DFT results

[RPBE] Si at the symmetric tilt GB in hcp Ru with boundary plane (10-13) and tilt axis [1-210], areal solute density 1.5 atoms/nm² (remark: the same calculation in r2SCAN missed its lab check): E_seg at the most stable site (reference: most stable site in bulk Ru, negative = bound) = -0.66 eV
[PBEsol ΔSCF on r²SCAN+rVV10 geometries] amorphous SiO2 with 4.1 OH per nm², C atom (in C2H6Al; bonded to 3 H and Al; one of 2 alike) of reacted AlHMe2 (split into C2H6Al (on O) and H (on Si)), coverage 0.69 per nm² (remark: its lab check passed, but had no case like this; one small patch, and a learned potential made the glass; the surface is metastable, as it has a lower form; other products may be lower): C 1s core-electron binding energy (CEBE) from the adsorbate-free substrate's vacuum level on a scale anchored to one measured line = 288.86 eV